Relaxed structures from a DFT study of the reaction B2H6 → H* + B2H5* (dissociative adsorption) on bare Co(0001)

They can include metastable forms and reference structures, such as a clean host or a free molecule. Learned potentials proposed many of the starting structures, and made any amorphous part.

A slab (B2Co64H6, net moment 114.3 μB), relaxed in r2SCAN+rVV10 with the first 32 atoms held:
72
Lattice="9.8533 0 0 -4.9267 8.5332 0 0 0 25" pbc="T T F"
Co 0 1.422 6
Co 2.463 1.422 6
Co 4.927 1.422 6
Co 7.39 1.422 6
Co -1.232 3.555 6
Co 1.232 3.555 6
Co 3.695 3.555 6
Co 6.158 3.555 6
Co -2.463 5.689 6
Co 0 5.689 6
Co 2.463 5.689 6
Co 4.927 5.689 6
Co -3.695 7.822 6
Co -1.232 7.822 6
Co 1.232 7.822 6
Co 3.695 7.822 6
Co 1.232 0.711 8.001
Co 3.695 0.711 8.001
Co 6.158 0.711 8.001
Co 8.622 0.711 8.001
Co 0 2.844 8.001
Co 2.463 2.844 8.001
Co 4.927 2.844 8.001
Co 7.39 2.844 8.001
Co -1.232 4.978 8.001
Co 1.232 4.978 8.001
Co 3.695 4.978 8.001
Co 6.158 4.978 8.001
Co -2.463 7.111 8.001
Co 0 7.111 8.001
Co 2.463 7.111 8.001
Co 4.927 7.111 8.001
Co 2.452 1.431 10.046
Co 4.922 1.422 10.046
Co 7.393 1.422 10.044
Co 6.152 3.559 10.041
Co 1.232 7.824 10.028
Co 3.701 7.828 10.049
Co -0.001 1.435 10.059
Co -1.237 3.576 10.064
Co 1.221 3.576 10.09
Co 3.689 3.56 10.053
Co -2.453 5.697 10.103
Co 0.005 5.683 10.12
Co 2.446 5.684 10.076
Co 4.925 5.693 10.051
Co -3.683 7.814 10.085
Co -1.259 7.815 10.081
Co 1.23 0.711 11.973
Co 6.164 0.73 11.956
Co 8.624 0.704 11.974
Co 3.684 0.759 11.963
Co -0.01 2.827 12.009
Co 2.455 2.849 11.971
Co 7.347 2.828 11.964
Co 4.92 2.853 11.964
Co 3.697 4.978 11.976
Co 6.146 4.965 11.97
Co 2.473 7.121 11.954
Co 4.929 7.107 11.982
Co 0.02 7.194 11.968
Co -1.206 4.97 12.145
Co 1.263 4.987 12.136
Co -2.47 7.082 12.131
H -1.363 3.522 12.963
B -0.971 6.458 13.62
H -0.12 7.458 13.588
B -0.076 4.925 13.928
H 1.185 5.125 13.867
H -2.097 6.874 13.978
H -0.308 4.073 14.735
H -0.465 5.991 14.72

A slab (B2Co64H6, net moment 114.3 μB), relaxed in r2SCAN+rVV10 with the first 32 atoms held:
72
Lattice="9.8533 0 0 -4.9267 8.5332 0 0 0 25" pbc="T T F"
Co 0 1.422 6
Co 2.463 1.422 6
Co 4.927 1.422 6
Co 7.39 1.422 6
Co -1.232 3.556 6
Co 1.232 3.556 6
Co 3.695 3.556 6
Co 6.158 3.556 6
Co -2.463 5.689 6
Co 0 5.689 6
Co 2.463 5.689 6
Co 4.927 5.689 6
Co -3.695 7.822 6
Co -1.232 7.822 6
Co 1.232 7.822 6
Co 3.695 7.822 6
Co 1.232 0.711 8.001
Co 3.695 0.711 8.001
Co 6.158 0.711 8.001
Co 8.622 0.711 8.001
Co 0 2.844 8.001
Co 2.463 2.844 8.001
Co 4.927 2.844 8.001
Co 7.39 2.844 8.001
Co -1.232 4.978 8.001
Co 1.232 4.978 8.001
Co 3.695 4.978 8.001
Co 6.158 4.978 8.001
Co -2.463 7.111 8.001
Co 0 7.111 8.001
Co 2.463 7.111 8.001
Co 4.927 7.111 8.001
Co -0.011 1.431 10.046
Co 2.459 1.422 10.046
Co 4.93 1.422 10.044
Co 3.689 3.559 10.041
Co -1.231 7.824 10.028
Co 1.238 7.828 10.049
Co 7.389 1.435 10.059
Co -1.242 3.576 10.09
Co 1.225 3.56 10.053
Co 6.153 3.576 10.064
Co -2.458 5.683 10.12
Co -0.017 5.684 10.076
Co 2.462 5.693 10.051
Co 4.937 5.697 10.102
Co -3.722 7.815 10.081
Co 3.707 7.814 10.085
Co 3.701 0.73 11.956
Co 6.161 0.703 11.974
Co 8.62 0.711 11.973
Co 1.221 0.759 11.963
Co -0.009 2.849 11.971
Co 4.884 2.828 11.964
Co 7.38 2.827 12.009
Co 2.457 2.853 11.963
Co 1.234 4.978 11.976
Co 3.683 4.965 11.97
Co 0.009 7.121 11.954
Co 2.466 7.107 11.982
Co -2.443 7.194 11.968
Co -1.201 4.987 12.136
Co 6.184 4.97 12.144
Co 4.92 7.082 12.131
H 6.027 3.523 12.963
B -3.434 6.457 13.62
H -2.583 7.457 13.588
B -2.539 4.924 13.926
H -1.278 5.124 13.866
H 5.294 6.874 13.977
H 7.084 4.072 14.734
H -2.929 5.989 14.72

A slab (B2Co64H6, net moment 114.4 μB), relaxed in r2SCAN+rVV10 with the first 32 atoms held:
72
Lattice="9.8533 0 0 -4.9267 8.5332 0 0 0 25" pbc="T T F"
Co 0 1.422 6
Co 2.463 1.422 6
Co 4.927 1.422 6
Co 7.39 1.422 6
Co -1.232 3.555 6
Co 1.232 3.555 6
Co 3.695 3.555 6
Co 6.158 3.555 6
Co -2.463 5.689 6
Co 0 5.689 6
Co 2.463 5.689 6
Co 4.927 5.689 6
Co -3.695 7.822 6
Co -1.232 7.822 6
Co 1.232 7.822 6
Co 3.695 7.822 6
Co 1.232 0.711 8.001
Co 3.695 0.711 8.001
Co 6.158 0.711 8.001
Co 8.622 0.711 8.001
Co 0 2.844 8.001
Co 2.463 2.844 8.001
Co 4.927 2.844 8.001
Co 7.39 2.844 8.001
Co -1.232 4.978 8.001
Co 1.232 4.978 8.001
Co 3.695 4.978 8.001
Co 6.158 4.978 8.001
Co -2.463 7.111 8.001
Co 0 7.111 8.001
Co 2.463 7.111 8.001
Co 4.927 7.111 8.001
Co 0.001 1.422 10.057
Co 2.457 1.42 10.06
Co 4.921 1.42 10.06
Co 7.39 1.425 10.057
Co -1.231 3.563 10.064
Co 1.23 3.558 10.055
Co 3.698 3.553 10.056
Co 6.16 3.561 10.059
Co -2.465 5.694 10.069
Co -0.002 5.691 10.066
Co 2.46 5.689 10.057
Co 4.925 5.7 10.067
Co -3.707 7.81 10.105
Co -1.239 7.823 10.073
Co 1.225 7.825 10.062
Co 3.7 7.819 10.066
Co 1.262 0.715 12.029
Co 3.706 0.728 11.983
Co 6.162 0.711 11.98
Co 8.622 0.727 11.968
Co 0.005 2.841 11.974
Co 2.463 2.846 11.973
Co 4.935 2.847 11.982
Co 7.404 2.854 11.981
Co -1.232 4.982 12.014
Co 1.241 4.968 11.982
Co 3.688 4.968 11.972
Co 6.16 4.973 11.97
Co 0.007 7.114 12.011
Co 2.448 7.112 11.969
Co -2.45 7.139 12.083
Co 4.893 7.091 12.081
H -1.192 6.386 13.016
B -3.884 7.762 13.644
H 4.862 7.128 13.775
H 0.923 0.355 14.365
H -3.021 7.183 14.483
B -3.367 8.177 15.279
H 2.576 0.234 15.463
H -4.089 7.828 16.158

A slab (B2Co64H6, net moment 114.4 μB), relaxed in r2SCAN+rVV10 with the first 32 atoms held:
72
Lattice="9.8533 0 0 -4.9267 8.5332 0 0 0 25" pbc="T T F"
Co 0 1.422 6
Co 2.463 1.422 6
Co 4.927 1.422 6
Co 7.39 1.422 6
Co -1.232 3.555 6
Co 1.232 3.555 6
Co 3.695 3.555 6
Co 6.158 3.555 6
Co -2.463 5.689 6
Co 0 5.689 6
Co 2.463 5.689 6
Co 4.927 5.689 6
Co -3.695 7.822 6
Co -1.232 7.822 6
Co 1.232 7.822 6
Co 3.695 7.822 6
Co 1.232 0.711 8.001
Co 3.695 0.711 8.001
Co 6.158 0.711 8.001
Co 8.622 0.711 8.001
Co 0 2.844 8.001
Co 2.463 2.844 8.001
Co 4.927 2.844 8.001
Co 7.39 2.844 8.001
Co -1.232 4.978 8.001
Co 1.232 4.978 8.001
Co 3.695 4.978 8.001
Co 6.158 4.978 8.001
Co -2.463 7.111 8.001
Co 0 7.111 8.001
Co 2.463 7.111 8.001
Co 4.927 7.111 8.001
Co 0.002 1.421 10.06
Co 2.476 1.414 10.091
Co 4.917 1.419 10.067
Co 7.387 1.428 10.053
Co -1.232 3.556 10.059
Co 1.232 3.555 10.062
Co 3.688 3.556 10.059
Co 6.151 3.564 10.069
Co -2.471 5.693 10.067
Co -0.008 5.688 10.052
Co 2.462 5.69 10.055
Co 4.921 5.692 10.063
Co -3.698 7.828 10.069
Co -1.241 7.829 10.08
Co 1.23 7.823 10.057
Co 3.697 7.822 10.065
Co 6.171 0.711 11.975
Co 8.618 0.711 11.972
Co 1.21 0.751 12.035
Co -0.015 2.852 11.98
Co 2.434 2.853 12.032
Co 4.922 2.858 11.969
Co 7.379 2.851 11.98
Co -1.228 4.978 11.98
Co 1.228 4.983 11.972
Co 3.675 4.967 11.978
Co 6.143 4.98 12.021
Co -2.474 7.111 12.009
Co 0.001 7.103 11.97
Co 2.469 7.111 11.977
Co 4.921 7.124 12.015
Co 3.726 0.693 12.08
H 6.144 6.401 13.006
B 2.617 1.357 13.629
H 3.707 0.707 13.784
H 1.698 0.747 14.391
H 2.7 2.446 14.404
B 2.016 1.697 15.256
H 1.002 2.296 15.418
H 2.688 1.291 16.15

A slab (B2Co64H6, net moment 114.3 μB), relaxed in r2SCAN+rVV10 with the first 32 atoms held:
72
Lattice="9.8533 0 0 -4.9267 8.5332 0 0 0 25" pbc="T T F"
Co 0 1.422 6
Co 2.463 1.422 6
Co 4.927 1.422 6
Co 7.39 1.422 6
Co -1.232 3.555 6
Co 1.232 3.555 6
Co 3.695 3.555 6
Co 6.158 3.555 6
Co -2.463 5.689 6
Co 0 5.689 6
Co 2.463 5.689 6
Co 4.927 5.689 6
Co -3.695 7.822 6
Co -1.232 7.822 6
Co 1.232 7.822 6
Co 3.695 7.822 6
Co 1.232 0.711 8.001
Co 3.695 0.711 8.001
Co 6.158 0.711 8.001
Co 8.622 0.711 8.001
Co 0 2.844 8.001
Co 2.463 2.844 8.001
Co 4.927 2.844 8.001
Co 7.39 2.844 8.001
Co -1.232 4.978 8.001
Co 1.232 4.978 8.001
Co 3.695 4.978 8.001
Co 6.158 4.978 8.001
Co -2.463 7.111 8.001
Co 0 7.111 8.001
Co 2.463 7.111 8.001
Co 4.927 7.111 8.001
Co 0.003 1.423 10.057
Co 2.465 1.419 10.053
Co 4.926 1.422 10.054
Co 7.391 1.427 10.055
Co -1.232 3.565 10.065
Co 1.231 3.557 10.055
Co 3.694 3.555 10.057
Co 6.155 3.563 10.064
Co -2.463 5.693 10.081
Co -0.004 5.7 10.083
Co 2.466 5.691 10.052
Co 4.927 5.688 10.06
Co -3.691 7.821 10.073
Co -1.234 7.808 10.1
Co 1.221 7.821 10.066
Co 3.696 7.826 10.058
Co 1.232 0.708 11.981
Co 3.679 0.721 11.981
Co 6.162 0.728 11.974
Co 8.623 0.713 11.978
Co -0.007 2.843 11.978
Co 2.459 2.837 11.977
Co 4.924 2.842 11.976
Co 7.384 2.853 11.975
Co -1.235 4.969 12.025
Co 1.246 4.958 11.97
Co 3.682 4.972 11.977
Co 6.14 4.965 12.016
Co 2.474 7.113 11.965
Co 4.915 7.118 12.001
Co -2.458 7.086 12.097
Co 0.031 7.129 12.077
H 6.09 6.411 12.996
B -1.051 6.526 13.629
H 0.105 7.087 13.755
H -0.981 5.366 14.324
H -1.844 7.127 14.531
B -1.538 6.086 15.276
H -2.585 5.561 15.484
H -0.755 6.355 16.13

A slab (B2Co64H6, net moment 114.4 μB), relaxed in r2SCAN+rVV10 with the first 32 atoms held:
72
Lattice="9.8533 0 0 -4.9267 8.5332 0 0 0 25" pbc="T T F"
Co 0 1.422 6
Co 2.463 1.422 6
Co 4.927 1.422 6
Co 7.39 1.422 6
Co -1.232 3.556 6
Co 1.232 3.556 6
Co 3.695 3.556 6
Co 6.158 3.556 6
Co -2.463 5.689 6
Co 0 5.689 6
Co 2.463 5.689 6
Co 4.927 5.689 6
Co -3.695 7.822 6
Co -1.232 7.822 6
Co 1.232 7.822 6
Co 3.695 7.822 6
Co 1.232 0.711 8.001
Co 3.695 0.711 8.001
Co 6.158 0.711 8.001
Co 8.622 0.711 8.001
Co 0 2.844 8.001
Co 2.463 2.844 8.001
Co 4.927 2.844 8.001
Co 7.39 2.844 8.001
Co -1.232 4.978 8.001
Co 1.232 4.978 8.001
Co 3.695 4.978 8.001
Co 6.158 4.978 8.001
Co -2.463 7.111 8.001
Co 0 7.111 8.001
Co 2.463 7.111 8.001
Co 4.927 7.111 8.001
Co -0.002 1.423 10.055
Co 2.463 1.42 10.062
Co 4.917 1.424 10.065
Co 7.382 1.423 10.056
Co -1.233 3.562 10.056
Co 1.229 3.556 10.055
Co 3.693 3.56 10.052
Co 6.155 3.563 10.061
Co -2.467 5.696 10.076
Co -0.004 5.693 10.064
Co 2.459 5.692 10.053
Co 4.926 5.702 10.086
Co -3.701 7.812 10.095
Co -1.24 7.821 10.068
Co 1.224 7.825 10.062
Co 3.703 7.819 10.071
Co 1.23 0.734 11.981
Co 3.693 0.709 12.019
Co 6.163 0.72 11.984
Co 8.616 0.719 11.974
Co 0.003 2.846 11.977
Co 2.468 2.839 11.974
Co 4.931 2.846 11.974
Co 7.384 2.848 11.976
Co -1.223 4.962 11.986
Co 1.23 4.981 11.972
Co 3.68 4.958 11.974
Co 6.178 4.983 12.022
Co 0.001 7.108 12.016
Co 2.45 7.11 11.968
Co -2.462 7.09 12.082
Co 4.904 7.125 12.09
H -1.202 7.837 13.049
B 5.998 6.446 13.633
H 4.884 7.082 13.773
H 5.869 5.313 14.355
H -3.01 7.02 14.503
B -3.349 6.011 15.275
H -2.332 5.418 15.453
H 5.777 6.345 16.154
